* orthorhombic MgV2O3 (Immm): r2SCAN+U largest atomic moment 2.19 μB, magnetisation 0.00 T, lead of parallel spins over the best other order -273 meV per magnetic atom
* Ag2ZnSiS4 (Pmn21): DFT (r2SCAN) formation energy -0.6 eV per atom